Computed values

Cu₃NbSeS₃ in R3m, CB electrons by r²SCAN with spin–orbit coupling -> highest power factor over relaxation time (300 K) 14 ×10¹⁰ W/(m K² s), highest power factor over relaxation time (600 K) 33 ×10¹⁰ W/(m K² s), highest power factor over relaxation time (900 K) 42 ×10¹⁰ W/(m K² s)
Co2FeSnO6 in R3 by r²SCAN+U -> mean phonon frequency (Co) 271 cm-1, mean phonon frequency (Fe) 248 cm-1, mean phonon frequency (Sn) 205 cm-1, mean phonon frequency (O) 464 cm-1
Mg₆NiMnO₈ in P4/mmm, temp. 300 K by r²SCAN+U -> frequency below which heat is carried (50%) 85 cm-1, frequency below which heat is carried (90%) 291 cm-1
CuAl2-type AgIn₂ by r2SCAN -> mean phonon frequency (Ag) 90 cm-1, mean phonon frequency (In) 75 cm-1